| crystal | system | theory | mean N–W bond length over 3 bonds for the other of the two N atoms in the defect [Å] | mean separation of one of the defect's two nitrogen atoms from 3 neighbouring tungsten atoms [Å] |
|---|---|---|---|---|
| 2H-WSe₂ | nitrogen replacing selenium next to nitrogen replacing selenium, 2H polytype, lattice fixed to experiment, defect charge 0, point group Cs | DFT-PBEsol | 2.007 | 2.007 |